Ti₈Al₄CN₃ (P-3m1, No. 164) / GGA-PBEsol / volume: 13 Å³/atom
WTaSe₂Te₂ (P-6m2, No. 187) / DFT-LDA (remark: doubtful: it includes the strain energy of another functional's geometry) / formation energy: -0.5 eV/atom